Computed values

We ran RPBE//rev-vdW-DF2 on Si₃H₈(ads) → SiH₃SiHSiH₃(ads) + H(ads) on Mo₃Si(110) (Si termination, I precoverage 5.9 nm⁻²) (surface cell area 1.35 nm²) (remark: the layer rearranges into a higher form than its reference, and a lower one may exist) and found that its saddle-point energy with respect to the gaseous reactant is 2.35 eV.
When the reaction Ru(C6H6)(chd)* → Ru(cyclo[CCHCHCHCHCH])(chd)* + H* on Ru(10-15) precovered with 5.9 O per nm² (1.69 nm² cell, chd: 1,3-cyclohexadiene) is calculated with rev-vdW-DF2 (remark: this method missed its lab check on clean surfaces' barriers; the layer rearranges into a higher form than its reference, and a lower one may exist; the search may have missed a lower arrangement of the layer), the saddle-point energy with respect to the gaseous reactant is -2.72 eV and the ETS(covered) − ETS(clean), both relative to the gas phase is 1.12 eV.
When the reaction Al(CH3)3* → Al(CH3)2* + CH3* on Al/Ni-terminated NiAl(110) precovered with 3.0 (EtCp) per nm² (surface cell area 1.64 nm²) is calculated with RPBE//rev-vdW-DF2 (remark: the saddle has no imaginary mode on a rigid slab; the layer rearranges into a higher form than its reference, and a lower one may exist; any barrier to entering the layer is left out), the saddle-point energy with respect to the gaseous reactant is 0.78 eV.
When the reaction Rh(C2H4)2(Cp)* → Rh(C2H4)(Cp)* + C2H4* on Rh(111) precovered with 5.1 O per nm² (surface cell area 1.57 nm²) is calculated with r²SCAN+rVV10//rev-vdW-DF2 (remark: the same calculation in rev-vdW-DF2 missed its lab check on clean surfaces' barriers; any barrier to entering the layer is left out; only an estimate, as no saddle converged; the slab's lower magnetic state isn't used), the saddle-point energy with respect to the gaseous reactant is -0.17 eV.